Simulation summary

We ran PBEsol on Cu1 Hf1 Sc1 in No. 107 (remark: without LO-TO splitting) and found that its highest zone-center phonon frequency is 196 cm⁻¹.
We ran PBEsol on Cd1 K2 S4 Sn1 in No. 82 (remark: without LO-TO splitting) and found that its highest zone-center phonon frequency is 347 cm⁻¹.
We ran EAM (force field) on Mg2 Ti1 Zr2 in No. 139 (remark: without LO-TO splitting) and found that its highest zone-center phonon frequency is 291 cm⁻¹.
We ran PBEsol on K1 Pt1 Rb1 Te2 in No. 44 (remark: without LO-TO splitting) and found that its highest zone-center phonon frequency is 184 cm⁻¹.
When C1 Rh1 V2 in No. 194 is calculated with PBEsol (remark: without LO-TO splitting), the highest zone-center phonon frequency is 730 cm⁻¹.
When In1 Nb2 Ti2 in No. 12 is calculated with PBEsol (remark: without LO-TO splitting), the highest zone-center phonon frequency is 222 cm⁻¹.
When TiNbAl6 in C2/m is calculated with PET-OMat-S (machine-learned potential) (remark: without LO-TO splitting), the highest zone-center phonon frequency is 342 cm⁻¹.
We ran MACE-MPA-0 (machine-learned potential) on Be1 Hg1 S2 in No. 160 (remark: without LO-TO splitting) and found that its highest zone-center phonon frequency is 558 cm⁻¹.
We ran SevenNet-0+D3(BJ) (machine-learned potential) on Bi1 Si1 Te3 in No. 162 (remark: without LO-TO splitting) and found that its highest zone-center phonon frequency is 427 cm⁻¹.
When Ag1 Cu2 Ni1 in No. 160 is calculated with EAM (force field) (remark: without LO-TO splitting), the highest zone-center phonon frequency is 254 cm⁻¹.
When Cu1 Sc1 Sr1 Te3 in No. 63 is calculated with SevenNet-l3i5 (machine-learned potential) (remark: without LO-TO splitting), the highest zone-center phonon frequency is 201 cm⁻¹.
We ran PBEsol on HfPdSi2 in Pmc21 (remark: without LO-TO splitting) and found that its highest zone-center phonon frequency is 356 cm⁻¹.
We ran PET-OMat-S (machine-learned potential) on Zn3 Zr2 in No. 43 (remark: without LO-TO splitting) and found that its highest zone-center phonon frequency is 241 cm⁻¹.
We ran SevenNet-0 (machine-learned potential) on Hf3Zr2C2N3 in I4mm (remark: without LO-TO splitting) and found that its highest zone-center phonon frequency is 596 cm⁻¹.
We ran PBEsol on ordered Mg₀.₂Hg₀.₈Se₀.₂Te₀.₈ in No. 44 (remark: without LO-TO splitting) and found that its highest zone-center phonon frequency is 261 cm⁻¹.
We ran PET-OMat-S (machine-learned potential) on Co2 Ni5 Pt2 in No. 12 (remark: without LO-TO splitting) and found that its highest zone-center phonon frequency is 248 cm⁻¹.
When Ag2 Au2 Bi1 Sn1 in No. 107 is calculated with SevenNet-0 (machine-learned potential) (remark: without LO-TO splitting), the highest zone-center phonon frequency is 110 cm⁻¹.
We ran PBEsol on Ga6 Ni5 in No. 71 (remark: without LO-TO splitting) and found that its highest zone-center phonon frequency is 256 cm⁻¹.
When Zn6S5Te in C2 is calculated with PBEsol (remark: without LO-TO splitting), the highest zone-center phonon frequency is 326 cm⁻¹.
We ran PBEsol on TaWCo4 in P-3m1 (remark: without LO-TO splitting) and found that its highest zone-center phonon frequency is 400 cm⁻¹.
When Ga3 Pt1 Ru2 in No. 123 is calculated with PBEsol (remark: without LO-TO splitting), the highest zone-center phonon frequency is 235 cm⁻¹.
We ran PET-OMat-S (machine-learned potential) on Cl6 K1 Li1 Pd1 in No. 149 (remark: without LO-TO splitting) and found that its highest zone-center phonon frequency is 331 cm⁻¹.
When Pd2 Pt4 V1 in No. 12 is calculated with PBEsol (remark: without LO-TO splitting), the highest zone-center phonon frequency is 216 cm⁻¹.
We ran PET-OMat-S (machine-learned potential) on Ge4 Ni3 in No. 12 (remark: without LO-TO splitting) and found that its highest zone-center phonon frequency is 292 cm⁻¹.